Computed values

crystal  symmetry  method  surface energy [J/m2]
Al2Ba3Si2H4(0001) surface  R-3m  r²SCAN+rVV10  0.4